Computed values

1. LiMgSb (P4/nmm): PET-OMat-S (machine-learned potential) V/N 21.6 Å³/atom
2. trigonal CoZn5O6 (P3m1), (0001)-plane biaxial strain: +2%: DFT (PBE) (remark: doubtful) DOS within ~0.4 eV of EF 0.106 states/eV per atom, DOS spin polarization near EF -81.64 %
3. orthorhombic Zr2NTe (Pmm2), (100)-plane biaxial strain: +1.5%: DFT (r2SCAN) DOS within ~0.2 eV of EF 0.553 states/eV per atom
4. hexagonal AlN (P63/mmc), uniaxial [11-20] strain of +0.75%: DFT (PBEsol) lattice constant a 2.840 angstrom, lattice parameter c 4.860 angstrom, D_calc 3.992 g/cc, average nearest-neighbor distance ⟨dNN⟩ 2.036 angstrom, minimum distance from N to its nearest neighbors 2.036 angstrom, maximum first-shell bond length around nitrogen 2.048 angstrom; vs experiment: unstrained AlN (hexagonal, P63mc): density 3.255 g/cm³ (298 K)
5. trigonal AgGaOS (P3m1): DFT (PBEsol) lattice constant a 3.350 angstrom, lattice parameter c 6.692 angstrom, D_calc 5.761 g/cc, average nearest-neighbor distance ⟨dNN⟩ 2.147 angstrom, minimum distance from Ag to its nearest neighbors 2.322 angstrom, maximum first-shell bond length around silver 2.487 angstrom
6. hexagonal NiCu (P-6m2), (0001)-plane biaxial strain: -3%, cell clamped out of plane: MEAM (force field) energy difference ΔE with respect to the unstrained lattice 29.22 meV atom⁻¹, direction-averaged in-plane stress σip (positive for tension) -15.05 GPa
7. tetragonal Hf2SiC (P4/mmm): PET-OMAD-S (machine-learned potential) elastic stiffness c44 47.44 GPa, polycrystalline Poisson's ratio ν (Hill average) 0.295, longitudinal wave velocity of the polycrystalline aggregate 5.143 km/s, vt (polycrystal) 2.775 km/s, θD^el 370.3 K
8. Cs2SnBr2I4 (Imm2), +0.8% uniaxial strain along [001]: DFT (PBE) V/N 46.2 Å³/atom
9. monoclinic RuNiSi2 (P21), uniaxial [001] strain of -3%, laterally clamped: MACE-MPA-0 (machine-learned potential) (remark: without LO-TO splitting) ω_max(Γ) 400 cm^-1
10. monoclinic AlGa2N3 (Cm): DFT (PBE) V/N 11.5 Å³/atom
11. VNi3GeSi3 (Pm): DFT (PBE) mean V-site bond distance (CN = 10) 2.616 angstrom
12. tetragonal Ba2InGaO4F2 (I4/mmm): DFT-LDA V/N 13.4 Å³/atom